DFT results

According to r2SCAN, Ca2MoN3 (P-1) (at 300 K) has a median free path ℓ of the phonons that carry heat of 18 nm, a median vg of heat-carrying phonons of 3.3 km s⁻¹ and a median phonon lifetime (heat-carrying modes) of 4.8 ps.

At the r2SCAN level, orthorhombic Sr2Si (Pnma) (at 300 K) shows a median free path ℓ of the phonons that carry heat of 16 nm, a median vg of heat-carrying phonons of 1.9 km s⁻¹ and a median phonon lifetime (heat-carrying modes) of 7.8 ps.